## monoclinic MnRu$_{2}$RhGa$_{2}$ (C2/m, no. 12)
hybrid DFT (HSE06) results
remark: not the ground state
net magnetic moment: 0.58 μB per atom

## FePt$_{2}$, slab cut parallel to the (10$\bar{1}$0) plane, ~13 Å thick, outermost Fe replaced by Cr
HISS results
density of states within about 0.2 eV of the Fermi level: 0.358 states/eV per atom
spin polarisation near the Fermi level: -31.66 %
largest spin moment on one atom: 3.754 μB

## orthorhombic BaScAgS$_{2}$Se (Cmcm, no. 63), (110)-oriented surface, t$_{film}$ = 11.5 Å
hybrid DFT (HSE06) results
calculated smallest direct gap: 2.549 eV

## monoclinic Hf$_{3}$S$_{2}$SeTe$_{3}$ (Cm, no. 8), isolated sheet, 2-layer-thick film
r2SCAN+D3(BJ) results
mean distance to the nearest neighbour: 2.658 Å
height between the outermost atoms: 10.22 Å
mean spacing of the layers: 6.551 Å

## SrCaNI (R3m), Bi substituting for Ca, 1 in 7
DD-r2SCANH results
calculated gap between filled and empty levels: 1.660 eV
net spin moment of the cell: 1 μB
largest spin moment on one atom: 0.137 μB

## tetragonal Co$_{2}$PtNi$_{2}$Al$_{5}$ (P4mm, no. 99), neutral Pt$_{\mathrm{Co}}$ (site 2 of 2), 40-atom supercell, referenced to the pure elements
r2SCAN+rVV10 results
remark: doubtful: it includes the strain energy of another functional's geometry
formation energy: -1.24 eV

## Mg14CuAl (P-6m2), neutral Mg vacancy (next to 12 Mg), 48-atom cell, from the pure elements
DFT (r2SCAN) results
remark: doubtful
formation energy: 0.82 eV

## tetragonal LaPd$_{2}$O$_{4}$ (I4$_{1}$/a, no. 88)
optB88-vdW results
density of states within about 0.4 eV of the Fermi level: 0.565 states/eV per atom

## monoclinic Cu$_{2}$CoCrO$_{4}$ (C2/m, no. 12), Ga$_{\mathrm{Cr}}$, 1/4 substitution
hybrid DFT (HSE06) results
calculated widest gap near the Fermi level: 2.575 eV
calculated gap between filled and empty levels: 2.575 eV
net spin moment of the cell: 3 μB
largest spin moment on one atom: 2.589 μB

## tetragonal VPdAu (I4mm, no. 107), (110)-oriented surface, t$_{film}$ = 7.8 Å
DFT (r2SCAN) results
density of states within about 0.2 eV of the Fermi level: 0.716 states/eV per atom
spin polarisation near the Fermi level: 52.60 %
largest spin moment on one atom: 2.342 μB

## MgSc3Ir2 (P4/mmm)
PET-MAD-S 1.6 (machine-learned potential) results
formation energy: -0.79 eV per atom

## ScPd5S (P4/mmm), neutral S interstitial, 28-atom cell, from the pure elements
MACE-MPA-0 (machine-learned potential) results
formation energy: 1.19 eV

## LuAlO3 (Imma), In substituting for Al, 1 in 8
DFT (r2SCAN) results
lattice constant a: 5.226 Å
lattice constant b: 7.561 Å
lattice constant c: 5.224 Å
mean distance from the doped site to its 6 nearest neighbours: 2.084 Å
change in volume per atom: 4.064 %

## triclinic Y$_{7}$Sc$_{7}$Te$_{2}$Se$_{12}$ (P1, no. 1), dopants on nearby sites
r2SCAN+SOC results
density of states within about 0.4 eV of the Fermi level: 0.559 states/eV per atom

## hexagonal Ti$_{4}$C$_{3}$As (P6$_{3}$/mmc, no. 194)
WC results
density of states within about 0.4 eV of the Fermi level: 0.361 states/eV per atom

## orthorhombic TiRhPdCu (Pmmm, no. 47), Zr$_{\mathrm{Ti}}$, 1/8 substitution
DFT (PBEsol) results
substitution energy: -0.20 eV

## cubic Ba$_{2}$As (Fm$\bar{3}$m, no. 225), (110)-oriented surface, t$_{film}$ = 16.4 Å
hybrid DFT (HSE06) results
work function: 2.38 eV

## orthorhombic sodium aurate (NaAuO$_{2}$) (Cmcm, no. 63), neutral v$_{\mathrm{Au}}$, 48-atom supercell, referenced to the pure elements
MACE-MPA-0 (machine-learned potential) results
formation energy: 2.37 eV

## half-Heusler MgPtSn, neutral Mg$_{\mathrm{i}}$, 24-atom supercell, referenced to the pure elements
DFT (PBEsol) results
formation energy: -0.27 eV

## BiAlTe3 (P21/m), (110) surface, 11.1 Å film
HLE17 results
electron affinity: 5.14 eV

## Cd2Hg2ZnSe4S (Cm)
Stillinger-Weber (force field) results
bulk modulus: 59 GPa

## Fe9PtPdNi (Amm2), neutral H interstitial, 24-atom cell
DFT (r2SCAN) results
density of states within about 0.4 eV of the Fermi level: 0.796 states/eV per atom
spin polarisation near the Fermi level: -68.49 %
net spin moment of the cell: 53.29 μB
largest spin moment on one atom: 2.938 μB

## Y8SiAs4S3 (R-3m), neutral S-on-As antisite (site 1 of 2), 32-atom cell, from the pure elements
hybrid DFT (HSE06) results
remark: doubtful: it includes the strain energy of another functional's geometry
formation energy: -0.75 eV

## tetragonal Sr$_{2}$CaTcO$_{6}$ (I4/m, no. 87)
DFT (PBEsol) results
density of states within about 0.4 eV of the Fermi level: 0.514 states/eV per atom